DFT results

H-terminated Si(100)-(2×1) (initially one H per dimer atom) with 0.8 H atoms per nm² replaced by F, recoil ejection of F from the surface, momentum imparted along the outward normal to the topmost atom, F, held to the surface by 1 F-Si bond, 1.18 nm² surface cell at 0 K
functional: HSE06 on r2SCAN geometries
remark: the same calculation in r2SCAN missed its lab check on differences between elements' cohesive energies
frozen-atom removal energy (to take neutral F far away with every atom frozen): 5.72 eV